Simulation summary

Sr3CuAu2As3 (space group Cmcm); r²SCAN+rVV10; heat of formation: -1.02 eV atom⁻¹
S5 Th2 V1 (space group Pbam); DFT (r2SCAN); heat of formation: -1.96 eV atom⁻¹